Computed values

Within HSE06, a disordered solid solution of Sc0.75In0.25NbO4 (P2/c, #13) is found to have a theoretical band gap with spin-orbit coupling of 5.11 eV.
The (110) surface of TmNi4In (F-43m) (ending in half a plane of Ni over TmNi2In) was studied in r2SCAN, where its outer atoms move out from slab middle (Ni) equals -0.30 Å.
a (140)-oriented Li2Ca3N6 surface (Pmma, #51) (0.5 Ca (out of CaN) termination above 0.5 N (out of 2 N), 0.5 N (out of CaN), half a layer of Li, half a layer of Li, CaN0.5 (out of CaN), half a layer of N, 1.5 N (out of 2 N), Ca0.5N (out of CaN) and Li and, on the other side, 0.5 Ca (out of CaN) termination above 0.5 N (out of 2 N), half a layer of N, 0.5 N (out of CaN), half a layer of Li, Ca, half a layer of Li, CaN0.5 (out of CaN), 2 N, 1.5 N (out of 2 N), Ca0.5N (out of CaN) and Li) was studied in r2SCAN, where its mean surface energy equals 0.92 J/m² and its mean tensile surface stress averaged over directions equals 0.1 N/m.
A disordered solid solution of Zr0.925Si0.075O2 (P21/c, #14) was studied in HSE06, where its theoretical band gap with spin-orbit coupling equals 5.37 eV.
Within r2SCAN with HSE06 band edges, H(i) in ordered Mg0.5Hg0.5O (R-3m, #166) (remark: further charges may be stable) is found to have a unpaired electrons (charge +1) of 0.00 and a unpaired electrons (charge 0) of 1.
Ga(N) in Ca3Ga2N4 (C2/c, #15) (site 8f at 0.12 0.33 0.02) was studied in HSE06 (remark: further charges may be stable), where its transition level above valence band (+4/+1) equals 0.83 eV, its transition level below conduction band (+4/+1) equals 2.35 eV, its transition level above valence band (+1/0) equals 1.27 eV, its transition level below conduction band (+1/0) equals 1.91 eV, its transition level above valence band (0/-1) equals 1.78 eV and its transition level below conduction band (0/-1) equals 1.40 eV.
a (001)-oriented MgHg2CdSe4 surface (I-42m, #121) (half a layer of Hg termination above 2 Se) was studied in r2SCAN+rVV10, where its outer atoms move out from slab middle (Hg) equals -1.33 Å.
Within HSE06, ZrTeSeS (P21/m, #11) is found to have a theoretical layer band gap of 0.49 eV.